DFT results

Crystal, Symmetry, Case, Theory, Theoretical band gap [eV]
Rb4Au2O, C2/m, "(0 1 0) surface, t_film = 4.3 Å", HSE, 2.11
Hf4V4SiGe3, Amm2, -, r²SCAN, 0.00
IrRh2Co4Ni, I4/mmm, -, r²SCAN, 0.00
Ru4Rh3, P6_3/m, "(0001) surface, t_film = 4.3 Å", GGA-PBEsol, 0.00
Pd3Se, I-4, -, DFT-LDA, 0.00
CuGaAl, P4/nmm, "(1 0 1) surface, t_film = 9.9 Å", HSE, 0.00
Ca2LaYGa4Si3Ge, Cm, -, HSE, 0.00
Zr2N2ClI, Pmm2, -, DD-RSH-CAM, 2.76
HfTa2Nb2, R-3m, -, GGA-PBEsol, 0.00
HgZn3S3Te, P3m1, "(11-20) surface, t_film = 4.0 Å", HSE, 3.33
BaPdBiSb, Cmcm, -, HSE, 0.00
Cs2Po5, C2/m, -, GGA-PBEsol, 0.00
Sc4C2SSe, P-6m2, "(11-20) surface, t_film = 3.4 Å", HISS+SOC, 2.50
Hf4ZrS4Se6, Cm, "sheet, 2 monolayers", r2SCAN+D3(BJ), 0.97
Bi2S2Se, R-3m, "sheet, layer count 1", PBEsol+D3(BJ), 1.04
OsO2Cl2, I4/mmm, "sheet, 2 monolayers", HISS, 0.00